DFT results

MACE-MPA-0 (machine-learned potential) run on tetragonal Cr₄Mg (space group I4/m, #87) finished: E_f = 0.33 eV/atom